DFT results

LAK on r2SCAN geometries run on InGaZnO4 in the amorphous state, O atom (bonded to 1 In, 1 Ga and 2 Zn; 3.34 Å from the defect) at an O vacancy (charge +2; the missing O was bonded to 1 Ga and 2 Zn; nearest metals Zn at 2.3 Å, Zn at 3.0 Å, Ga at 3.4 Å, Zn at 3.5 Å and Ga at 3.6 Å) (remark: such values missed their lab check; a learned potential made the glass; includes a lasting rearrangement of the glass) finished: quadrupole coupling C_Q of ¹⁷O = -2.27 MHz